Crystal  System  Method  Remark  Result
amorphous SiO2 with 4.1 F per nm²  ligand transfer F* + Zn(CH3)2 → CH3* + ZnF(CH3), which hands CH3 to a top Si atom (originally bonded to 3 O and 1 F), 1.45 nm² cell  HSE06-D3(BJ)//r²SCAN+rVV10  not checked against measurements; one patch of a glass that a learned potential made; the surface is metastable, as it has a lower form  adsorption energy of the reactant in the initial state, negative when bound -0.44 eV; energy of reaction between the separated reactants and the separated products 0.25 eV; energy of reaction from the isolated reactants to the adsorbed products, without desorption -0.21 eV; product desorption energy 0.46 eV
Ge(110):H (1 H per top Ge)  etch step (*Ge)(*GeH)2GeH + NF2(g) → (*Ge)(*GeH)2Ge• + NHF2(g) (NF2• taking H), 1.36 nm² cell  rev-vdW-DF2//r²SCAN+rVV10  not checked against measurements  energy of adsorption before reaction (negative = favourable) -0.12 eV; net energy change from isolated reactants to isolated products -0.27 eV; ΔE_rxn from isolated reactants to adsorbed products (before desorption) -0.51 eV; desorption energy of the gas-phase product 0.23 eV